Computed values

Formula, Space group, Functional, Result
InIrLa₂, P4/mmm, r2SCAN, field gradient Vzz (La) -1.92 ×10²¹ V/m²; field gradient's asymmetry (La) 0.00; quadrupole coupling size (La) 9.57 MHz; highest NQR line (La) 2.05 MHz; field gradient Vzz (In) -12.4 ×10²¹ V/m²; field gradient's asymmetry (In) 0.00
GdMg2Ag, Fm-3m, r2SCAN, mean Bader charge (Gd) 0.69 e; mean Bader charge (Mg) 1.05 e; mean Bader charge (Ag) -2.78 e
Al₄CuPt₃Ca₂, P4̄m2, r2SCAN, reflectance (450 nm) 65 %; reflectance (550 nm) 68 %; reflectance (633 nm) 73 %; reflectance (650 nm) 73 %
SnCu₂Y, P6₃/mmc, r2SCAN, shear modulus 42.5 GPa; Young's modulus 111 GPa; Poisson ratio 0.30; density 7.48 g/cm³; hydrostatic bulk modulus 92.1 GPa; universal anisotropy index 0.20
CoAg₂CaF₆, P2₁/c, r²SCAN+U, elastic constant (C46) 3.3 GPa
Ti6Al2Ge, P-62m, r2SCAN, quadrupole coupling size (Ge) 3.32 MHz; highest NQR line (Ge) 0.554 MHz
PdSr₈Ge₂, C2/m, r2SCAN, interband ε2 (3 eV) 8.2; interband ε2 (5 eV) 3.0
LaBa₂S₃, C2/m, r²SCAN+rVV10, reflectance (450 nm) 11 %; reflectance (550 nm) 6 %; reflectance (633 nm) 5 %; reflectance (650 nm) 5 %
Ga₄Pt₃Sr, P4/mmm, r2SCAN, mean Bader charge (Sr) 1.44 e; mean Bader charge (Pt) -1.31 e; mean Bader charge (Ga) 0.62 e
Al₂NiO₄, Cm, r²SCAN+U, bulk modulus 221 GPa
PdCaSi₂, Immm, r2SCAN, unscreened plasma energy of free electrons 3.51 eV; least unscreened plasma energy over polarisations 2.15 eV; lowest plasmon 15.08 eV; sunlight absorbed by an opaque piece 45 %; daylight through a 10 nm film 29 %; width of hyperbolic range 0.00 eV
RuCo₃Ta₂, P6₃/mmc, r2SCAN, mean Bader basin volume (Ta) 14.2 Å³; mean Bader basin volume (Co) 11.7 Å³; mean Bader basin volume (Ru) 16.5 Å³